First-principles data

TaCu$_{7}$LaBa$_{16}$Te$_{7}$O$_{48}$ (No. 123) / r2SCAN+U / shear modulus of elasticity 63 GPa / Young's modulus (Y) 161 GPa
Li3Ga3As4O12 (P21212) / DFT-HSE06 / calculated E$_{g}$ 4.77 eV
Zr4Ge3Si4P (Amm2) / DFT-r2SCAN / ΔH$_{f}$ -0.64 eV atom⁻¹
antifluorite lithia, gap: HSE06, wavelength: 589, thickness: 500 / an independent-particle absorption spectrum (r2SCAN, shifted to HSE06's gap) / calculated absorption onset offset E$_{onset}$ − E$_{g}$ 0.51 eV / index of refraction at 589 nm 1.63 / double refraction for 589 nm light 0.000; vs measured: refractive index 1.644 (antifluorite (C1), at 589 nm)
CdIn4P4Se (R3m) / r2SCAN+rVV10 / magnetization M 0.00 μB/atom
RhNi$_{4}$TaTe$_{2}$ (No. 139) / DFT-r2SCAN / ΔH$_{f}$ -0.37 eV atom⁻¹
cobalt pyrovanadate (No. 14) / r2SCAN+U / largest local moment 2.59 μB / magnetic polarization J 0.00 T / energy advantage of parallel spin alignment over the best alternative arrangement -3 meV per magnetic atom
Hf4Ta4GeSi8As3SeS3 (Cm) / DFT-r2SCAN / calculated E$_{g}$ 0.00 eV